{"compound": "the gas-phase ligand exchange Mo(CH2CHCH2)Cp(CO)2 + GeH4 → MoHCp(CO)2 + GeH3CH2CHCH2", "method": "ωB97X-D3(BJ)", "newly formed Mo–H bond distance in product 1 [Å]": 1.67, "Mayer's bond order for the new molybdenum-hydrogen bond in the first-listed product": 0.80, "Mo Hirshfeld charge (first product) [e]": 0.36, "newly formed Ge–C bond distance in product 2 [Å]": 1.96, "Mayer bond order of the new Ge-C bond in the second product": 0.98, "Hirshfeld charge of the germanium atom in the second product [e]": 0.28}
{"compound": "gas-phase protolysis MoH2(EtCp)2 + HCOOH → MoH(EtCp)2(HCOO) + H2", "method": "ωB97X-D3(BJ)", "first reactant's reacting Mo–H bond length [Å]": 1.67, "Mayer bond order of the reacting Mo-H bond in the first reactant": 0.84, "Hirshfeld partial charge on the Mo atom of the first reactant [e]": 0.35, "length of the reacting H–O bond in the second reactant [Å]": 0.97, "Mayer's bond order for the reacting hydrogen-oxygen bond in the second-listed reactant": 0.95}
{"compound": "gas-phase insertion MoH2(EtCp)2 + SiH2 → MoH(EtCp)2(SiH3)", "method": "ωB97X-D3(BJ)", "first reactant's reacting Mo–H bond length [Å]": 1.67, "Mayer bond order of the reacting Mo-H bond in the first reactant": 0.84, "Hirshfeld partial charge on the Mo atom of the first reactant [e]": 0.35}